Computed values

Task: estimate the LAK on r2SCAN geometries result for an O atom (bonded to 1 In and 2 Ga; 3.67 Å from the defect) at an O vacancy (charge 0; the missing O was bonded to 2 In and 2 Ga; nearest metals In at 1.9 Å, Ga at 1.9 Å, Ga at 2.4 Å, In at 2.4 Å and In at 3.6 Å) in a-InGaZnO (In:Ga:Zn = 2:3:1) (remark: such values missed their lab check; a learned potential made the glass).
Answer: ¹⁷O quadrupolar coupling constant C_Q 5.24 MHz

Task: estimate the LAK on r2SCAN geometries result for an O atom (bonded to 3 In; 2.85 Å from the defect) at an O vacancy holding two H (charge +2; as one H on metal and a hydroxyl; the missing O was bonded to 3 In; nearest metals In at 2.1 Å, In at 2.1 Å, In at 2.2 Å, In at 3.0 Å and In at 3.5 Å) in amorphous In-Ga-Zn oxide (In:Ga:Zn = 4:1:1) (remark: such values missed their lab check; a learned potential made the glass; the structure isn't a minimum in HSE06; the sign means little, as η is near 1).
Answer: ¹⁷O quadrupolar coupling constant C_Q 3.26 MHz

Task: estimate the LAK on r2SCAN geometries result for an O atom (bonded to 2 In and 2 Ga; 2.90 Å from the defect) at an O vacancy holding two H (charge +2; as one H on metal and a hydroxyl; the missing O was bonded to 2 In and 1 Zn; nearest metals In at 1.8 Å, Zn at 2.5 Å, Zn at 2.7 Å, In at 2.8 Å and Zn at 3.2 Å) in a-InGaZnO (In:Ga:Zn = 2:1:2) (remark: such values missed their lab check; a learned potential made the glass; the structure isn't a minimum in HSE06; includes a lasting rearrangement of the glass).
Answer: ¹⁷O quadrupolar coupling constant C_Q 2.39 MHz

Task: estimate the r2SCAN result for an O atom (bonded to 1 Ga and 2 Zn at 1.86 to 2.00 Å) in amorphous GaZnO_x (Ga/Zn = 1/2) (quenched sample no. 6, free of defects) (remark: such values missed their lab check; a learned potential made the glass).
Answer: ¹⁷O quadrupolar coupling constant C_Q 5.01 MHz and η (EFG) 0.60

Q: What does HSE06 on r2SCAN geometries give for an O atom (bonded to 3 In and 1 Ga; 2.75 Å from the defect) at interstitial H (charge +1; as a hydroxyl; nearest metals In at 2.6 Å, Ga at 2.6 Å, Ga at 2.7 Å, In at 2.9 Å and In at 2.9 Å) in amorphous InGaO_x (In/Ga = 3/1) (remark: such values missed their lab check; a learned potential made the glass)?
A: The ¹⁷O quadrupolar coupling constant C_Q is 2.92 MHz.

Q: What does LAK on r2SCAN geometries give for an O atom (bonded to 1 Ga and 3 Zn; 2.61 Å from the defect) at an O vacancy (charge 0; the missing O was bonded to 1 Ga and 3 Zn; nearest metals Zn at 1.5 Å, Zn at 1.6 Å, Zn at 1.9 Å, Ga at 1.9 Å and Zn at 3.7 Å) in amorphous GaZnO_x (Ga/Zn = 1/1) (remark: such values missed their lab check; a learned potential made the glass; the sign means little, as η is near 1)?
A: The ¹⁷O quadrupolar coupling constant C_Q is -2.29 MHz.

Q: What does r2SCAN give for an O atom (bonded to 2 In and 2 Ga; 3.40 Å from the defect) at interstitial H (charge +1; as a hydroxyl; nearest metals Ga at 2.5 Å, In at 2.6 Å, In at 2.8 Å, In at 3.1 Å and In at 3.3 Å) in a-InGaZnO (In:Ga:Zn = 3:2:1) (remark: such values missed their lab check; a learned potential made the glass)?
A: The ¹⁷O quadrupolar coupling constant C_Q is -2.29 MHz and the η (EFG) is 0.89.

Task: estimate the r2SCAN result for an O atom (bonded to 4 In at 2.10 to 2.27 Å) in amorphous InZnO_x (In/Zn = 5/1) (quenched sample no. 4, free of defects) (remark: such values missed their lab check; a learned potential made the glass).
Answer: ¹⁷O quadrupolar coupling constant C_Q 2.50 MHz and η (EFG) 0.45

Task: estimate the r2SCAN result for an O atom (bonded to 1 In and 3 Zn; 3.43 Å from the defect) at an O vacancy (charge +2; the missing O was bonded to 4 Zn; nearest metals Zn at 1.8 Å, Zn at 1.9 Å, Zn at 2.0 Å, Zn at 2.1 Å and Zn at 3.0 Å) in amorphous InZnO_x (In/Zn = 1/3) (remark: such values missed their lab check; a learned potential made the glass; the sign means little, as η is near 1).
Answer: ¹⁷O quadrupolar coupling constant C_Q -2.28 MHz and η (EFG) 0.99

Q: What does r2SCAN give for an O atom (neighbours Ga at 1.89 Å (which has 3 O), In at 2.14 Å (5 O), In at 2.29 Å (5 O), In at 2.29 Å (6 O); 2.27 Å from the defect) at an O vacancy (charge 0; the missing O was bonded to 2 In and 1 Ga; nearest metals Ga at 1.5 Å, In at 1.6 Å, In at 2.3 Å, In at 3.2 Å and In at 3.5 Å) in a-InGaZnO (In:Ga:Zn = 10:1:1) (remark: such values missed their lab check; a learned potential made the glass)?
A: The ¹⁷O quadrupolar coupling constant C_Q is 3.10 MHz and the η (EFG) is 0.56.

Q: What does r2SCAN give for an O atom (bonded to 2 Ga and 2 Zn at 1.84 to 2.22 Å) in amorphous Ga-Zn oxide (Ga:Zn = 5:1) (defect-free, quenched sample 3) (remark: such values missed their lab check; a learned potential made the glass; the sign means little, as η is near 1)?
A: The ¹⁷O quadrupolar coupling constant C_Q is 3.70 MHz and the η (EFG) is 0.93.

Task: estimate the HSE06 on r2SCAN geometries result for an O atom (bonded to 2 In and 2 Ga at 1.94 to 2.21 Å) (the lower in coupling of 2 such) in amorphous InGaO_x (In/Ga = 1/1) (quenched sample no. 8, free of defects) (remark: such values missed their lab check; a learned potential made the glass).
Answer: ¹⁷O quadrupolar coupling constant C_Q 2.60 MHz

Task: estimate the r2SCAN result for an O atom (bonded to 1 In and 2 Ga; 3.71 Å from the defect) at interstitial H (charge +1; as a hydroxyl; nearest metals Ga at 2.4 Å, Ga at 2.5 Å, Ga at 2.6 Å, In at 2.8 Å and Ga at 2.8 Å) in amorphous InGaO_x (In/Ga = 1/5) (remark: such values missed their lab check; a learned potential made the glass).
Answer: ¹⁷O quadrupolar coupling constant C_Q 4.55 MHz and η (EFG) 0.47

Task: estimate the r2SCAN result for an O atom (bonded to 2 In, 1 Ga and 1 Zn; 2.74 Å from the defect) at interstitial H (charge -1; as H on metal; nearest metals Ga at 1.8 Å, In at 1.9 Å, Ga at 2.6 Å, In at 2.8 Å and Zn at 3.5 Å) in non-crystalline InGaZnO$_{4}$ formed by cooling at 3 kelvin per picosecond (remark: such values missed their lab check; a learned potential made the glass; usually not the lowest form at this charge; includes a lasting rearrangement of the glass).
Answer: ¹⁷O quadrupolar coupling constant C_Q -2.54 MHz and η (EFG) 0.80

Q: What does HSE06 on r2SCAN geometries give for an O atom (bonded to 1 In, 1 Ga and 2 Zn; 3.38 Å from the defect) at interstitial H (charge -1; as a hydroxyl; nearest metals Zn at 2.3 Å, In at 2.5 Å, Zn at 2.6 Å, In at 2.8 Å and In at 2.8 Å) in amorphous In-Ga-Zn oxide (In:Ga:Zn = 2:1:3) (remark: such values missed their lab check; a learned potential made the glass; it may ionize in a larger cell; metals trap two of the electrons, and in HSE06 such forms are almost never as stable as charge +1)?
A: The ¹⁷O quadrupolar coupling constant C_Q is 1.28 MHz.

Task: estimate the r2SCAN result for an O atom (bonded to 2 Ga and 1 Zn; 3.20 Å from the defect) at an O vacancy holding one H (charge +1; as H on metal; the missing O was bonded to 1 In, 1 Ga and 1 Zn; nearest metals Zn at 2.0 Å, Ga at 2.0 Å, In at 2.9 Å, Ga at 3.1 Å and Ga at 3.2 Å) in a-InGaZnO (In:Ga:Zn = 1:2:1) (remark: such values missed their lab check; a learned potential made the glass).
Answer: ¹⁷O quadrupolar coupling constant C_Q 5.11 MHz and η (EFG) 0.10

Q: What does r2SCAN give for an O atom (bonded to 1 In and 2 Ga; 3.19 Å from the defect) at interstitial H (charge -1; as a hydroxyl; nearest metals Ga at 2.5 Å, In at 2.7 Å, Ga at 2.8 Å, Ga at 3.0 Å and In at 3.1 Å) in amorphous InGaO_x (In/Ga = 1/2) (remark: such values missed their lab check; a learned potential made the glass; metals trap two of the electrons, and in HSE06 such forms are almost never as stable as charge +1)?
A: The ¹⁷O quadrupolar coupling constant C_Q is 4.63 MHz and the η (EFG) is 0.66.

Q: What does HSE06 on r2SCAN geometries give for an O atom (bonded to 1 In, 1 Ga and 2 Zn at 2.01 to 2.13 Å) in a-InGaZnO (In:Ga:Zn = 5:1:6) (quenched sample no. 5, free of defects) (remark: such values missed their lab check; a learned potential made the glass)?
A: The ¹⁷O quadrupolar coupling constant C_Q is -1.88 MHz.

Q: What does r2SCAN give for an O atom (bonded to 2 Ga and 1 Zn; 3.27 Å from the defect) at an O vacancy (charge 0; the missing O was bonded to 2 Ga and 1 Zn; nearest metals Ga at 1.6 Å, Zn at 1.8 Å, Ga at 2.3 Å, Ga at 2.5 Å and Zn at 3.4 Å) in amorphous Ga-Zn oxide (Ga:Zn = 2:1) (remark: such values missed their lab check; a learned potential made the glass)?
A: The ¹⁷O quadrupolar coupling constant C_Q is 4.73 MHz and the η (EFG) is 0.74.

Task: estimate the LAK on r2SCAN geometries result for an O atom (bonded to 3 In and 1 Zn; 2.97 Å from the defect) at an O vacancy with one H 4.2 Å away (charge +1; as H on metal; the missing O was bonded to 3 In and 1 Zn; the metals nearest to the vacant site are In at 2.0 Å, In at 2.3 Å, In at 2.5 Å, Zn at 2.6 Å and Zn at 2.6 Å) in amorphous InZnO_x (In/Zn = 1/1) (remark: such values missed their lab check; a learned potential made the glass).
Answer: ¹⁷O quadrupolar coupling constant C_Q 1.35 MHz

Task: estimate the LAK on r2SCAN geometries result for an O atom (bonded to 4 Zn; 3.46 Å from the defect) at an O vacancy holding one H (charge -1; as H on metal; the missing O was bonded to 2 In and 1 Zn; nearest metals In at 1.7 Å, Zn at 1.8 Å, In at 2.6 Å, Zn at 2.8 Å and In at 3.0 Å) in amorphous InZnO_x (In/Zn = 1/5) (remark: such values missed their lab check; a learned potential made the glass; it may ionize in a larger cell; metals trap two of the electrons, and in HSE06 such forms are almost never as stable as charge +1).
Answer: ¹⁷O quadrupolar coupling constant C_Q -2.61 MHz

Task: estimate the HSE06 on r2SCAN geometries result for an O atom (bonded to 2 In and 1 Ga; 3.02 Å from the defect) at an O vacancy (charge 0; the missing O was bonded to 2 In and 1 Ga; nearest metals In at 1.7 Å, Ga at 1.9 Å, In at 2.4 Å, In at 3.4 Å and In at 3.4 Å) in amorphous In-Ga oxide (In:Ga = 2:1) (remark: such values missed their lab check; a learned potential made the glass; it may ionize in a larger cell).
Answer: ¹⁷O quadrupolar coupling constant C_Q 4.59 MHz

Q: What does LAK on r2SCAN geometries give for an O atom (bonded to 3 In; to 4 In without the defect; 2.65 Å from the defect) at an O vacancy (charge +2; the missing O was bonded to 3 In; nearest metals In at 2.0 Å, In at 2.3 Å, Zn at 3.3 Å, In at 3.3 Å and In at 3.6 Å) in amorphous InZnO_x (In/Zn = 2/1) (remark: such values missed their lab check; a learned potential made the glass; the structure isn't a minimum in HSE06; includes a lasting rearrangement of the glass)?
A: The ¹⁷O quadrupolar coupling constant C_Q is 4.72 MHz.

Task: estimate the r2SCAN result for an O atom (bonded to 2 In, 1 Ga and 1 Zn; 3.56 Å from the defect) at an O vacancy (charge 0; the missing O was bonded to 3 Ga; nearest metals Ga at 1.5 Å, Ga at 1.7 Å, Ga at 2.5 Å, Ga at 3.3 Å and Ga at 3.5 Å) in a-InGaZnO (In:Ga:Zn = 1:4:1) (remark: such values missed their lab check; a learned potential made the glass; the sign means little, as η is near 1).
Answer: ¹⁷O quadrupolar coupling constant C_Q -2.36 MHz and η (EFG) 0.91